[r²SCAN] HfO2 (Pbcn): mean electronic relative permittivity = 4.384, long-wavelength refractive index (mean over directions) = 2.094; vs experiment: HfO2 (phase not stated): electronic permittivity 4 (from refractive index squared), refractive index 2.08 (at 480 nm)
[PBEsol] BiSb3SeTe5, 2D slab (remark: doubtful): ionization energy = 5.06 eV
[PBE] Mg3Zn2O5 (C2/m), +1.6% biaxial strain in the (001) plane: longest distance from Mg to its first shell of neighbours = 2.171 Å, strain normal to the (001) plane = -1.181 %
[LDA] ordered InSe0.5S0.5, 2D slab (remark: without LO-TO splitting): highest zone-center phonon frequency = 280 cm-1